O₄ScTa in Cmmm was studied in MACE-MPA-0 (machine-learned potential), where its wavenumber of the lowest-lying optical phonon at the Brillouin zone centre (negative if imaginary) equals 16.21 cm⁻¹.
Within PBE+D3, B₂NP in P4̄m2 ((001)-plane biaxial strain: -2.4%, cell clamped out of plane) is found to have a wavenumber of the lowest-lying optical phonon at the Brillouin zone centre (negative if imaginary) of 417.3 cm⁻¹.
Within DFT-LDA, a freestanding sheet of Sb₂SeTe₂ is found to have a wavenumber of the lowest-lying optical phonon at the Brillouin zone centre (negative if imaginary) of 52.69 cm⁻¹.
Within r2SCAN meta-GGA, CdS in P6₃mc is found to have a wavenumber of the lowest-lying optical phonon at the Brillouin zone centre (negative if imaginary) of 20.18 cm⁻¹, a direction-averaged optical dielectric constant of 5.480 and a static refractive index n(0) averaged over directions of 2.341. Experimentally, CdS (hexagonal, 6mm, P63mc) has a refractive index of 2.48 (at 630 nm, uniaxial). Experimentally, CdS (hexagonal, P63mc) has an electronic permittivity of 5.3 (298 K).
Within MACE-MPA-0 (machine-learned potential), ordered In₀.₅Ga₀.₅Sb in P3m1 is found to have a wavenumber of the lowest-lying optical phonon at the Brillouin zone centre (negative if imaginary) of 42.87 cm⁻¹.
zinc-blende CdTe (biaxially strained by +2% in the (111) plane) was studied in r2SCAN meta-GGA, where its wavenumber of the lowest-lying optical phonon at the Brillouin zone centre (negative if imaginary) equals 129.8 cm⁻¹.
Within PET-OMat-S (machine-learned potential), delta-NW in P6̄m2 is found to have a wavenumber of the lowest-lying optical phonon at the Brillouin zone centre (negative if imaginary) of 324.7 cm⁻¹.
OPb₃Sn in Pm3̄m was studied in r2SCAN meta-GGA, where its wavenumber of the lowest-lying optical phonon at the Brillouin zone centre (negative if imaginary) equals -60.62 cm⁻¹.
Within DFT-LDA, ScAlN2 in P4/mmm is found to have a wavenumber of the lowest-lying optical phonon at the Brillouin zone centre (negative if imaginary) of 201.7 cm⁻¹.
Within MACE-MPA-0 (machine-learned potential), Ru2NiCu3 in P-3m1 is found to have a wavenumber of the lowest-lying optical phonon at the Brillouin zone centre (negative if imaginary) of 63.10 cm⁻¹.
Within EAM (force field), PtAg3 in Pm-3m is found to have a wavenumber of the lowest-lying optical phonon at the Brillouin zone centre (negative if imaginary) of 103.0 cm⁻¹.
ordered ZnSe₀.₅Te₀.₅ in P3m1 (applied [11̄00]–[0001] shear of +3%) was studied in Stillinger-Weber (force field), where its wavenumber of the lowest-lying optical phonon at the Brillouin zone centre (negative if imaginary) equals 75.95 cm⁻¹.
Within DFT (PBEsol), ordered GeS₀.₅Se₀.₅ in R3̄m (at a pressure of 0.5 GPa) is found to have a wavenumber of the lowest-lying optical phonon at the Brillouin zone centre (negative if imaginary) of -79.27 cm⁻¹.
Be₂CoHf in Fm3̄m was studied in DFT (PBEsol), where its wavenumber of the lowest-lying optical phonon at the Brillouin zone centre (negative if imaginary) equals 162.8 cm⁻¹.
Within MACE-MPA-0 (machine-learned potential), ordered Na₀.₂₅Li₁.₇₅O in R3̄m is found to have a wavenumber of the lowest-lying optical phonon at the Brillouin zone centre (negative if imaginary) of -79.63 cm⁻¹.
Within PBE+D3(BJ), AsGa in P6₃/mmc (at the lattice parameters of AlAs) is found to have a wavenumber of the lowest-lying optical phonon at the Brillouin zone centre (negative if imaginary) of 108.0 cm⁻¹.